{"compound": "shorted FeCAP made of (001)-oriented Pca21 Hf₀.₅Zr₀.₅O₂ and (111)-oriented, titanium-terminated TiN electrodes", "system": "8 cation planes thick, ordered alloy, rock-salt TiN strained to fit the film, abrupt single-domain model, polarization counted from cubic fluorite, with Y in place of all the outermost cations and 1/2 O removed for each outermost cation at its top interface, polarized away from the top interface, at the interface that the polarization points away from", "method": "r2SCAN+rVV10", "remark": "not checked against measurements; the film became distorted at an interface; the film reconstructed here", "surface density of contacts between the film's O and the electrode's Ti [per nm²]": 15.1, "closest O(film)···Ti(electrode) contact [angstrom]": 2.06, "average O(film)–Ti(electrode) contact distance [angstrom]": 2.14, "surface density of contacts between the film's Y and the electrode's Ti [per nm²]": 26.5, "closest Y(film)···Ti(electrode) contact [angstrom]": 3.05, "average Y(film)–Ti(electrode) contact distance [angstrom]": 3.58}